Simulation summary

When diffusion of the Si self-interstitial along the Σ11 (113)[1-10] symmetric tilt grain boundary in fluorite CoSi2 is calculated with PBEsol (remark: not checked against measurements; the defect's lowest form includes an antisite, and might come apart), the segregation energy referenced to the identical defect in bulk CoSi2 (negative values favor segregation) is -0.06 eV.